Simulation summary

Task: estimate the hybrid DFT (HSE06) result for the Ge-vacancy pair (Ge_Ga–V_Ga) in wurtzite GaN (space group P63mc) (μ_tot(q = +1) = 3 μB, μ_tot(q = 0) = 2 μB) (remark: the spin is unsure; such barriers missed their lab check, and real ones can be far lower).
Answer: hole capture barrier from Marcus theory (initial charge state 0) 0.09 eV

Q: What does DFT (r2SCAN) give for the W-Zn pair (W_In–Zn_Ga) in monoclinic InGaZnO4 (space group P2/m) (cations ordered, In site, first shell of 6 O with mean distance 2.19 Å, m_tot = 1 μB at q = +1 and 2 μB at q = 0, metastable (not lowest-energy) state at q = +1) (remark: one charge would lose its carrier to a band; from an extrapolated curve; such barriers missed their lab check, and real ones can be far lower)?
A: The Marcus barrier height for electron trapping at the defect with charge +1 is 0.37 eV and the hole capture barrier from Marcus theory (initial charge state 0) is 0.57 eV.

Q: What does hybrid DFT (HSE06) give for Cl on C's site next to interstitial H in 4H-SiC (space group P63mc) (on the quasi-cubic site of C, net spin 0 μB at charge +2 and 1 μB at charge +1) (remark: such barriers missed their lab check, and real ones can be far lower)?
A: The hole capture barrier from Marcus theory (initial charge state +1) is 1.47 eV.

Q: What does DD-r2SCAN give for substitutional Cd (Cd_Si) in Si-I (μ_tot(q = 0) = 2 μB, μ_tot(q = -1) = 1 μB) (remark: the spin is unsure; the carrier changes its orbital on the way; such barriers missed their lab check, and real ones can be far lower)?
A: The Marcus barrier height for electron trapping at the defect with charge 0 is 0.69 eV and the hole capture barrier from Marcus theory (initial charge state -1) is 0.29 eV.

Task: estimate the hybrid DFT (HSE06) result for C on Si's site in β-Si3N4 (space group P63/m) (net spin 0 μB at charge -2 and 1 μB at charge -3) (remark: one charge is never the lowest (negative U); other motions may carry the capture; one vibration describes it poorly; from an extrapolated curve; such barriers missed their lab check, and real ones can be far lower).
Answer: hole capture barrier from Marcus theory (initial charge state -3) 1.04 eV

Task: estimate the DFT (r2SCAN) result for a Hg-for-Ti substitution (Hg_Ti) in rutile TiO2 (space group P42/mnm) (μ_tot(q = -1) = 1 μB, μ_tot(q = -2) = 0 μB) (remark: one charge is never the lowest (negative U); depends on the cell's size; the host also self-traps holes; from an extrapolated curve; such barriers missed their lab check, and real ones can be far lower).
Answer: hole capture barrier from Marcus theory (initial charge state -2) 0.07 eV

Q: What does DD-r2SCAN give for a Bi-for-La substitution (Bi_La) in A-La2O3 (total spin moment of 0 μB in the 0 charge state and 1 μB in the -1 charge state, with a metastable structure in the 0 charge state) (remark: one charge is never the lowest (negative U); the host also self-traps holes; from an extrapolated curve; such barriers missed their lab check, and real ones can be far lower)?
A: The hole capture barrier from Marcus theory (initial charge state -1) is 1.32 eV.

Q: What does HISS give for the B-vacancy pair (B_Ge–V_Ge) in zinc-blende SiGe (atomically ordered alloy, net magnetization 1 μB/cell (q = 0), 0 μB/cell (q = -1)) (remark: the same atoms are lower as another defect; the spin is unsure; a lower electronic state was found; other motions may carry the capture; such barriers missed their lab check, and real ones can be far lower)?
A: The Marcus barrier height for electron trapping at the defect with charge 0 is 0.08 eV.

Task: estimate the DFT (r2SCAN) result for a Mn-for-Al substitution (Mn_Al) in w-AlN (μ_tot(q = +1) = 3 μB, μ_tot(q = 0) = 4 μB) (remark: such barriers missed their lab check, and real ones can be far lower).
Answer: hole capture barrier from Marcus theory (initial charge state 0) 0.08 eV

Task: estimate the DFT (r2SCAN) result for the H interstitial (H_i) in cubic Y2O3 (space group Ia-3) (μ_tot(q = +1) = 0 μB, μ_tot(q = 0) = 1 μB) (remark: one charge is never the lowest (negative U); the host also self-traps holes; from an extrapolated curve; such barriers missed their lab check, and real ones can be far lower).
Answer: hole capture barrier from Marcus theory (initial charge state 0) 1.96 eV

Task: estimate the hybrid DFT (HSE06) result for Mg on Hf's site next to interstitial H in monoclinic HfO2 (space group P21/c) (net spin 1 μB at charge -2 and 0 μB at charge -3, in a metastable form at charge -2) (remark: one charge is never the lowest (negative U); the pair isn't bound at some charges; one vibration describes it poorly; the host also self-traps holes; from an extrapolated curve; such barriers missed their lab check, and real ones can be far lower).
Answer: hole capture barrier from Marcus theory (initial charge state -3) 0.06 eV

Q: What does hybrid DFT (HSE06) give for a Re-for-Ti substitution (Re_Ti) in antiferrodistortive SrTiO3 (μ_tot(q = +2) = 1 μB, μ_tot(q = +1) = 2 μB) (remark: the carrier changes its orbital on the way; depends on the cell's size; may include a distortion of the host itself; such barriers missed their lab check, and real ones can be far lower)?
A: The Marcus barrier height for electron trapping at the defect with charge +2 is 0.00 eV and the hole capture barrier from Marcus theory (initial charge state +1) is 0.53 eV.